DFT results

a Si vacancy near the interface of Si2N2O on Si(001), 7.8 Å into the Si from interface 1, at a site bonded to 4 Si; HSE06 hybrid DFT (remark: one site in one model; one charge is only metastable; a nearby site is lower; a lower state of another sort isn't counted; this method missed its lab check); vertical level above valence band of Si (charge +2 to +1): 0.10 eV; relaxation energy after the vertical transition (charge +2 to +1): 0.19 eV; vertical level above valence band of Si (charge +1 to +2): -0.29 eV; relaxation energy after the vertical transition (charge +1 to +2): 0.20 eV; mass-weighted displacement ΔQ between the charge states (+2/+1): 2.1 amu^½ Å